DFT results

## non-crystalline In–Ga–Zn oxide with [In]:[Ga]:[Zn] = 1:1:2, O atom (bonded to 1 In and 3 Zn; 3.79 Å from the defect) at interstitial H (charge -1; as a hydroxyl; nearest metals Ga at 2.3 Å, Zn at 2.4 Å, In at 3.0 Å, Ga at 3.1 Å and In at 3.1 Å)
LAK on r2SCAN geometries results
remark: such values missed their lab check; a learned potential made the glass; it may ionize in a larger cell; metals trap two of the electrons, and in HSE06 such forms are almost never as stable as charge +1
¹⁷O quadrupolar coupling constant C_Q: 2.30 MHz

## amorphous ternary oxide containing indium and zinc in a mole ratio of 5 to 1, O atom (bonded to 3 In and 1 Zn; 2.70 Å from the defect) at an O vacancy holding one H (charge -1; as H on metal; the missing O was bonded to 4 In; nearest metals In at 2.0 Å, In at 2.2 Å, In at 2.3 Å, In at 2.4 Å and Zn at 3.3 Å)
LAK on r2SCAN geometries results
remark: such values missed their lab check; a learned potential made the glass; it may ionize in a larger cell; metals trap two of the electrons, and in HSE06 such forms are almost never as stable as charge +1; the sign means little, as η is near 1
¹⁷O quadrupolar coupling constant C_Q: 1.89 MHz

## amorphous In-Ga-Zn oxide (In:Ga:Zn = 4:2:3), O atom (bonded to 1 In and 3 Zn; 3.17 Å from the defect) at an O vacancy (charge 0; the missing O was bonded to 1 In, 1 Ga and 1 Zn; nearest metals Ga at 1.7 Å, Zn at 1.9 Å, In at 2.4 Å, Zn at 3.0 Å and Zn at 3.5 Å)
LAK on r2SCAN geometries results
remark: such values missed their lab check; a learned potential made the glass
¹⁷O quadrupolar coupling constant C_Q: -1.52 MHz

## amorphous Ga-Zn oxide (Ga:Zn = 2:1), O atom (bonded to 3 Ga at 1.86 to 1.88 Å) (the highest in coupling of 3 such), defect-free, quenched sample 8
DFT-r2SCAN results
remark: such values missed their lab check; a learned potential made the glass
¹⁷O quadrupolar coupling constant C_Q: 5.96 MHz
EFG tensor asymmetry: 0.20

## amorphous Ga2O3, O atom (bonded to 3 Ga; 2.86 Å from the defect) at an O vacancy (charge 0; the missing O was bonded to 3 Ga; nearest metals Ga at 1.6 Å, Ga at 1.6 Å, Ga at 2.7 Å, Ga at 3.1 Å and Ga at 3.6 Å)
LAK on r2SCAN geometries results
remark: such values missed their lab check; a learned potential made the glass
¹⁷O quadrupolar coupling constant C_Q: 5.71 MHz

## non-crystalline In–Ga–Zn oxide with [In]:[Ga]:[Zn] = 2:3:1, O atom (bonded to 1 In, 2 Ga and 1 Zn at 1.91 to 2.15 Å), quenched, defect-free, sample ID 5
HSE06 on r2SCAN geometries results
remark: such values missed their lab check; a learned potential made the glass
¹⁷O quadrupolar coupling constant C_Q: -2.20 MHz

## non-crystalline In–Ga–Zn oxide with [In]:[Ga]:[Zn] = 1:4:1, O atom (bonded to 2 In, 1 Ga and 1 Zn; 2.83 Å from the defect) at interstitial H (charge +1; as a hydroxyl; nearest metals Zn at 2.5 Å, Ga at 2.6 Å, In at 2.6 Å, Ga at 2.8 Å and Ga at 2.8 Å)
LAK on r2SCAN geometries results
remark: such values missed their lab check; a learned potential made the glass; includes a lasting rearrangement of the glass
¹⁷O quadrupolar coupling constant C_Q: -2.94 MHz

## non-crystalline In–Ga–Zn oxide with [In]:[Ga]:[Zn] = 1:2:1, O atom (of a hydroxyl; neighbours Ga at 1.88 Å (which has 4 O), Ga at 2.04 Å (3 O); H at 0.972 Å; 0.97 Å from the defect) at interstitial H (charge -1; as a hydroxyl; nearest metals Ga at 2.4 Å, Ga at 2.5 Å, In at 3.1 Å, Ga at 3.3 Å and Ga at 3.3 Å)
LAK on r2SCAN geometries results
remark: such values missed their lab check; a learned potential made the glass; metals trap two of the electrons, and in HSE06 such forms are almost never as stable as charge +1; includes a lasting rearrangement of the glass
¹⁷O quadrupolar coupling constant C_Q: -6.35 MHz
EFG tensor asymmetry: 0.73

## non-crystalline In–Ga–Zn oxide with [In]:[Ga]:[Zn] = 10:1:1, O atom (bonded to 3 In and 1 Ga; 3.68 Å from the defect) at interstitial H (charge -1; as a hydroxyl; nearest metals In at 2.5 Å, In at 2.7 Å, In at 2.8 Å, Ga at 2.8 Å and Ga at 2.9 Å)
DFT-r2SCAN results
remark: such values missed their lab check; a learned potential made the glass; it may ionize in a larger cell; metals trap two of the electrons, and in HSE06 such forms are almost never as stable as charge +1
¹⁷O quadrupolar coupling constant C_Q: 3.10 MHz
EFG tensor asymmetry: 0.76

## amorphous In-Zn oxide (In:Zn = 1:3), O atom (bonded to 4 Zn; 2.80 Å from the defect) at an O vacancy holding one H (charge +1; as H on metal; the missing O was bonded to 1 In and 3 Zn; nearest metals Zn at 1.7 Å, Zn at 2.2 Å, In at 2.2 Å, Zn at 2.5 Å and Zn at 3.2 Å)
LAK on r2SCAN geometries results
remark: such values missed their lab check; a learned potential made the glass
¹⁷O quadrupolar coupling constant C_Q: -2.89 MHz

## amorphous ternary oxide containing gallium and zinc in a mole ratio of 1 to 5, O atom (bonded to 4 Zn; 3.32 Å from the defect) at an O vacancy holding one H (charge -1; as H on metal; the missing O was bonded to 5 Zn; nearest metals Zn at 2.0 Å, Zn at 2.0 Å, Zn at 2.2 Å, Zn at 2.4 Å and Zn at 2.5 Å)
HSE06 on r2SCAN geometries results
remark: such values missed their lab check; a learned potential made the glass; it may ionize in a larger cell; metals trap two of the electrons, and in HSE06 such forms are almost never as stable as charge +1
¹⁷O quadrupolar coupling constant C_Q: 3.47 MHz

## amorphous In-Ga-Zn oxide (In:Ga:Zn = 4:1:1), O atom (bonded to 2 In and 1 Ga; 2.96 Å from the defect) at interstitial H (charge -1; as a hydroxyl; nearest metals Zn at 2.4 Å, In at 2.5 Å, Zn at 2.7 Å, In at 2.8 Å and In at 3.0 Å)
DFT-r2SCAN results
remark: such values missed their lab check; a learned potential made the glass; it may ionize in a larger cell; metals trap two of the electrons, and in HSE06 such forms are almost never as stable as charge +1
¹⁷O quadrupolar coupling constant C_Q: 4.90 MHz
EFG tensor asymmetry: 0.61